DFT results

formula & symmetry & experiment & method & result \\
\hline
Ru$_{3}$MnTa$_{2}$ & P4/mmm & - & DFT (r2SCAN) & d ln M/d ln V 0.81; inverse volume compressibility 211 GPa \\
Ni2B & I4/mcm & - & DFT (r2SCAN) & Im ε$_{inter}$ at ħω = 0.5 eV 39; Im ε$_{inter}$ at ħω = 0.75 eV 27; Im ε$_{inter}$ at ħω = 1 eV 29; Im ε$_{inter}$ at ħω = 1.25 eV 26; Im ε$_{inter}$ at ħω = 1.5 eV 22; Im ε$_{inter}$ at ħω = 2 eV 21 \\
RuCuTeO$_{6}$ & C2/c & - & r2SCAN+U & formation energy per atom -1.04 eV per atom \\
FeGeF$_{6}$ & P-1 & - & r2SCAN+U & bulk elastic modulus 32 GPa \\
AgK$_{3}$O$_{2}$ & Ibam & - & DFT (r2SCAN) & electron effective mass m$_{e}$* along the a direction 0.63 m_0; effective mass of electrons along the crystallographic c axis 0.77 m_0; electron effective mass m$_{e}$* along the b direction 0.88 m_0 \\
Ir$_{3}$Dy$_{2}$Ge$_{5}$ & Ibam & - & DFT (r2SCAN) & (ρλ)_max (worst transport axis) 34.5 ×10⁻¹⁶ Ω m² \\
NaNi4(CO3)3(OH)3·3H2O & P63 & density = 3.18 g/cm³ (kambaldaite, measured specific gravity) & r2SCAN+U+rVV10 & shear modulus μ 38.5 GPa; E 97.7 GPa; Poisson's ratio 0.27; density 3.26 g/cc; inverse volume compressibility 70.6 GPa; universal anisotropy index A^U 0.13 \\
Cu2MgCr4S8 & R-3m & - & DFT (r2SCAN) & shear modulus μ 54.7 GPa; E 138 GPa; Poisson's ratio 0.26; density 4.06 g/cc; inverse volume compressibility 96.6 GPa; universal anisotropy index A^U 0.13 \\
NpScAgSe$_{4}$ & Imma & - & r2SCAN+rVV10 & shortest Ag–Se distance 2.61 angstrom; shortest Sc–Se distance 2.71 angstrom; shortest Np–Se distance 2.81 angstrom \\
Al$_{3}$RuHf$_{2}$ & R-3m & - & DFT (r2SCAN) & Im ε$_{inter}$ at ħω = 3 eV 12; Im ε$_{inter}$ at ħω = 5 eV 9.0 \\
Zn$_{8}$Au$_{6}$Mn & R-3 & - & DFT (r2SCAN) & bulk elastic modulus 108 GPa \\
CuCaAs$_{2}$ & Cmcm & - & DFT (r2SCAN) & Im ε$_{inter}$ at ħω = 3 eV 9.4; Im ε$_{inter}$ at ħω = 5 eV 8.5 \\
Ba$_{2}$CmRuO$_{6}$ & Fm-3m & - & r2SCAN shifted to the HSE06 gap & α at 589 nm (direct transitions only) 15 per μm; maximum theoretical PV efficiency for a 0.5-micrometer-thick absorber (direct absorption only) 26.3 % \\
AgYSr$_{2}$Se$_{4}$ & P2/m & - & hybrid DFT (HSE06) & computed band gap E$_{g}$ 1.56 eV \\
Pt$_{4}$Mg$_{3}$Sc$_{2}$ & C2/m & - & DFT (r2SCAN) & 400–700 nm absorption cross section per volume of a sphere in water in the small-particle limit 24 μm²/μm³; 700–1350 nm absorption cross section per volume of a sphere in water in the small-particle limit 3.7 μm²/μm³ \\
TlRb$_{2}$Cl$_{3}$ & Immm & - & r2SCAN+rVV10 & electron effective mass m$_{e}$* along the b direction 0.34 m_0; electron effective mass m$_{e}$* along the a direction 1.3 m_0; effective mass of electrons along the crystallographic c axis 6.4 m_0 \\